crystal	space group	system	method	remark	ΔEf [eV]
CsBeBr3	C2/m	neutral Be vacancy, 40-atom cell, from the pure elements	DFT-PBEsol	-	4.33
Mg2FeO4	I4_1/amd	neutral N in an interstitial position (N_i), relative to the pure elements, supercell of 28 atoms	hybrid DFT (HSE06)	doubtful: it includes the strain energy of another functional's geometry	-1.40
Pt9In2Bi	P4/mmm	neutral Pt vacancy (site 2 of 4), 24-atom cell, from the pure elements	MACE-MPA-0 (machine-learned potential)	-	0.84
VRu3Si2	P4/mmm	neutral Ru vacancy (14-fold site), 24-atom cell, from the pure elements	DFT-PBEsol	-	2.27
HfNi2Si3	C2/m	neutral interstitial Hf (Hf_i), relative to the pure elements, supercell of 48 atoms	PET-OMat-S (machine-learned potential)	-	2.45
NiCdF6	R-3	neutral interstitial Ni (Ni_i), relative to the pure elements, supercell of 32 atoms	DFT-PBEsol	-	-1.80
Ca2Ni4ZnP3	P-4m2	neutral missing Ni atom (v_Ni) (site 2 of 3), relative to the pure elements, supercell of 30 atoms	DFT-PBEsol	-	1.26
cubic CsCdCl3	-	neutral interstitial Cs (Cs_i), relative to the pure elements, supercell of 40 atoms	SevenNet-l3i5 (machine-learned potential)	-	-0.58
ordered In0.125Ga0.875Se0.5S0.5	Pm	neutral interstitial Ga (Ga_i), relative to the pure elements, supercell of 32 atoms	rVV10	-	1.52
Sn3Si4Ge7	R3	neutral Si vacancy (site 1 of 2), 28-atom cell, from the pure elements	DFT-PBEsol	-	2.36
PdAgO2	C2/m	neutral missing Pd atom (v_Pd) (4-fold site), relative to the pure elements, supercell of 24 atoms	SCAN	doubtful: it includes the strain energy of another functional's geometry	2.53
Fr2AgSbCl6	Fm-3m	neutral missing Fr atom (v_Fr), relative to the pure elements, supercell of 30 atoms	DFT (r2SCAN)	-	4.42
orthorhombic Ga2Se3	Imm2	neutral Se vacancy (3-fold site), 45-atom cell, Se-rich	DFT-PBEsol	-	2.66
ordered Sn0.5Ge0.25Si0.25	Ama2	neutral interstitial Ge (Ge_i), relative to the pure elements, supercell of 32 atoms	optPBE-vdW	doubtful: it includes the strain energy of another functional's geometry	1.72
Ga6AlP3As4	Cm	neutral As vacancy (site 1 of 4), 42-atom cell, from the pure elements	DFT-PBEsol	-	2.92
Au13Ag3	Amm2	neutral Ag vacancy (next to 2 Ag and 10 Au), 32-atom cell, Au-rich	hybrid DFT (HSE06)	doubtful: it includes the strain energy of another functional's geometry	0.58
SrPt4ZnSb	P-1	neutral missing Pt atom (v_Pt) (site 3 of 4), relative to the pure elements, supercell of 42 atoms	DFT-PBEsol	-	2.07
Pd6AuSn12	R-3	neutral interstitial Au (Au_i), relative to the pure elements, supercell of 38 atoms	PET-OMAD-S (machine-learned potential)	-	-1.36
CoS2	Pa-3	neutral Co vacancy, 24-atom cell, Co-rich	rSCAN	doubtful: it includes the strain energy of another functional's geometry	1.60
ordered W0.1875Mo0.8125	Amm2	neutral missing Mo atom (v_Mo) (site 2 of 7), Mo-rich limit, 32-atom supercell	r2SCAN+SOC	doubtful: it includes the strain energy of another functional's geometry	3.19
MgGa6Al	P4/mmm	neutral missing Mg atom (v_Mg), relative to the pure elements, supercell of 32 atoms	r2SCAN+SOC	-	0.37
Ba3Sc2NbO9	P-3m1	neutral missing Ba atom (v_Ba) (site 1 of 2), relative to the pure elements, supercell of 30 atoms	r2SCAN+SOC	-	10.08
CaNbPd6	P4/mmm	neutral missing Pd atom (v_Pd) (next to 2 Ca, 2 Nb and 8 Pd), relative to the pure elements, supercell of 32 atoms	OFR2	doubtful: it includes the strain energy of another functional's geometry	1.92
RuRh2	P-3m1	neutral N interstitial, 27-atom cell, Ru-rich	DFT (r2SCAN)	-	1.19